DFT results

Formula & Space group & Case & Functional & Result \\
\hline
KSrN4 & I41/amd & - & r2SCAN+rVV10 & maximum atomic magnetic moment μ_max 0.16 Bohr magnetons; magnetisation μ_0M 0.00 T; magnitude of the spin polarization at the Fermi level 0.00 %; FM stabilisation energy against the most favourable competing order -21 meV per magnetic atom \\
Bi3InTe6 & R3m & start: HSE06 & GW (G₀W₀@HSE06) & calculated band gap 0.6 eV \\
mullite-type Bi2Fe4O9 & - & gap: own, wavelength: 413, thickness: 200 & r2SCAN+U & calculated optical absorption edge minus bandgap 0.14 eV; calculated Kane energy at the minimum direct band gap 0.02 eV; refractive index at 413 nm 2.93; birefringence value (Δn) at λ = 413 nm 0.034 \\
CaIn7 & Fm-3m & - & DFT-r2SCAN & calculated band gap 0.0 eV \\